{"compound": "Ti2Ru", "space_group": "P-3m1", "method": "PET-OMat-S (machine-learned potential)", "formation energy per atom [eV per atom]": -0.46}
{"compound": "ZrTaSe4", "space_group": "C2/m", "method": "r2SCAN+D3(BJ)", "mean atomic volume [Å^3/atom]": 23.6}
{"compound": "MoMn2Al", "space_group": "Fm-3m", "method": "PET-OMat-S (machine-learned potential)", "mean atomic volume [Å^3/atom]": 12.8}
{"compound": "dolomite CaMgC2O6", "system": "uniaxially strained by +1.5% along [0001]", "method": "DFT (LDA)", "strain energy [meV/atom]": 0.606, "uniaxial tensile stress (negative in compression) [GPa]": 1.262}